Computed values

Si(100)-(2×1), with one H on each dimer atom, reaction Si-H* + Si2Cl6 → Si-Si(SiCl3)Cl2* + HCl (ligand exchange on a hydrogen-ended surface; SiCl3 = trichlorosilyl), 1.18 nm² cell
functional: rev-vdW-DF2//r2SCAN+rVV10
remark: not checked against measurements
barrier height referenced to the adsorbed state: 1.73 eV
saddle-point energy relative to the separated reactants: 1.27 eV
energy barrier of the reverse surface reaction, from adsorbed products: 0.97 eV
ΔE‡_overall, largest rise from any state to a subsequent one, desorption step included: 1.73 eV

surface reaction MoF6_ads + Si_ads → MoF5_ads + SiF_ads on Si-terminated Mo5Si3(110)
functional: RPBE//rev-vdW-DF2
remark: this method puts whole depositions too far uphill
ΔE_r (each adsorbed species calculated separately): -1.30 eV